Computed values

clean Mo(110) surface after addition of 4.8 Cl/nm², recoil ejection of Mo from the surface, kick along the outward normal to the Mo atom, which has 10 Mo-Mo and 2 Mo-Cl bonds to the surface and lies 1.82 Å below the highest atom, 0.84 nm² cell at 0 K, one trajectory after a recoil of 9.989 eV
functional: r2SCAN molecular dynamics
upward displacement of the Mo atom at 143.76 fs: 3.50 Å
upward displacement of the Mo atom at 192.88 fs: 4.03 Å
upward displacement of the Mo atom at 255.4 fs: 4.53 Å